Calculated properties

* monoclinic Pb2ZnS3 (C2/m): PBEsol K0 48 GPa
* monoclinic Zr6Al2GaN3 (C2/m): HSE06 K0 151 GPa